{"formula": "NiSc7Br12", "sg": "R-3", "xc": "r2SCAN+rVV10", "mean net atomic charge of Ni from Bader analysis [e]": -2.66, "mean net atomic charge of Sc from Bader analysis [e]": 1.64, "mean net atomic charge of Br from Bader analysis [e]": -0.74}
{"formula": "Ag6Se2F", "sg": "C2/m", "xc": "r²SCAN", "mean net atomic charge of Ag from Bader analysis [e]": 0.32, "mean net atomic charge of Se from Bader analysis [e]": -0.58, "mean net atomic charge of F from Bader analysis [e]": -0.77}
{"formula": "Sc2ZnSi2", "sg": "C2/m", "xc": "r²SCAN", "mean net atomic charge of Sc from Bader analysis [e]": 1.47, "mean net atomic charge of Zn from Bader analysis [e]": -0.37, "mean net atomic charge of Si from Bader analysis [e]": -1.28}
{"formula": "Ti4AuSbN2", "sg": "P-6m2", "xc": "r²SCAN", "mean net atomic charge of Ti from Bader analysis [e]": 1.52, "mean net atomic charge of Au from Bader analysis [e]": -1.23, "mean net atomic charge of Sb from Bader analysis [e]": -0.96, "mean net atomic charge of N from Bader analysis [e]": -1.94}
{"formula": "C10H13N3O", "sg": "P-1", "xc": "r2SCAN+rVV10", "mean net atomic charge of C from Bader analysis [e]": 0.40, "mean net atomic charge of H from Bader analysis [e]": 0.08, "mean net atomic charge of O from Bader analysis [e]": -1.15, "mean net atomic charge of N from Bader analysis [e]": -1.31}
{"formula": "C5H13ClN2O2", "sg": "P21", "xc": "r2SCAN+rVV10", "mean net atomic charge of C from Bader analysis [e]": 0.47, "mean net atomic charge of H from Bader analysis [e]": 0.25, "mean net atomic charge of O from Bader analysis [e]": -1.28, "mean net atomic charge of N from Bader analysis [e]": -1.16, "mean net atomic charge of Cl from Bader analysis [e]": -0.78}
{"formula": "Li4Y3BiS8", "sg": "R-3m", "xc": "r²SCAN", "mean net atomic charge of Li from Bader analysis [e]": 0.91, "mean net atomic charge of Y from Bader analysis [e]": 2.02, "mean net atomic charge of Bi from Bader analysis [e]": 1.39, "mean net atomic charge of S from Bader analysis [e]": -1.39}
{"formula": "C28H24Cl2CuN16O8", "sg": "P-1", "xc": "r2SCAN+rVV10", "mean net atomic charge of Cu from Bader analysis [e]": 1.18, "mean net atomic charge of C from Bader analysis [e]": 0.27, "mean net atomic charge of O from Bader analysis [e]": -1.05, "mean net atomic charge of N from Bader analysis [e]": -0.58, "mean net atomic charge of H from Bader analysis [e]": 0.11, "mean net atomic charge of Cl from Bader analysis [e]": 3.29}
{"formula": "Fe4Ir15Pd", "sg": "P4/mmm", "xc": "r²SCAN", "mean net atomic charge of Fe from Bader analysis [e]": 0.91, "mean net atomic charge of Ir from Bader analysis [e]": -0.25, "mean net atomic charge of Pd from Bader analysis [e]": 0.10}
{"formula": "BaRu2B2", "sg": "I4/mmm", "xc": "r²SCAN", "mean net atomic charge of Ba from Bader analysis [e]": 1.32, "mean net atomic charge of Ru from Bader analysis [e]": -0.33, "mean net atomic charge of B from Bader analysis [e]": -0.33}
{"formula": "La4Cu", "sg": "I4/m", "xc": "r²SCAN", "mean net atomic charge of La from Bader analysis [e]": 0.38, "mean net atomic charge of Cu from Bader analysis [e]": -1.52}
{"formula": "MnPd4Pt", "sg": "P2/m", "xc": "r²SCAN", "mean net atomic charge of Mn from Bader analysis [e]": 0.96, "mean net atomic charge of Pd from Bader analysis [e]": -0.11, "mean net atomic charge of Pt from Bader analysis [e]": -0.52}